Simulation summary

Compound  Space group  Method  Cell volume per atom [A^3/atom]
cubic CoGeTa  #216  SevenNet-0 (machine-learned potential)  16